formula  space group  case  functional  remark  result
hexagonal Rh₅Co₃  P6₃/mmc  -  PBEsol  -  bulk modulus 260 GPa
CaPtGa2O5  P2/m  -  r²SCAN  -  density 7.25 g/cm³; energy above competing phases 117 meV/atom; cohesive energy 4.99 eV/atom; states at Fermi level 0.05 per eV per atom
tetragonal AgPd₃Ni₂  P4/mmm  -  r²SCAN  the magnetic order is undecided  largest atomic moment 1.02 μB; magnetisation 0.00 T; size of the spin polarisation at Fermi level 0.00 %; lead of parallel spins over the best other order 0.0 meV per magnetic atom
triclinic TaO₅N  P1̄  -  r2SCAN+rVV10  -  volume 11.9 Å³/atom
triclinic RuCu₅O₄  P1̄  -  r²SCAN  -  net magnetic moment 0.01 μB/atom
rhombohedral ZnGeN₂H₆S₃  R3  start: r²SCAN  GW (G₀W₀@r2SCAN)  -  calculated band gap 4.80 eV
triclinic BiGeNbSe₆  P1̄  -  r2SCAN+rVV10  -  volume 26.5 Å³/atom
KNaBa2S3  R3m  -  r2SCAN+rVV10  -  formation energy -1.90 eV/atom
tetragonal CoMnPaSi₂  P4/nmm  (104) facet  r²SCAN  -  surface energy 1.92 J/m2
tetragonal CuV  P4/mmm  -  r²SCAN  -  density 7.09 g/cm³; energy above competing phases 162 meV/atom; cohesive energy 4.12 eV/atom; states at Fermi level 0.30 per eV per atom
orthorhombic PdCaAs  Pnma  -  r²SCAN  -  formation energy -1.04 eV/atom
tetragonal GaMn₂Ge  I4/mmm  (312) facet  r²SCAN  -  work function 4.31 eV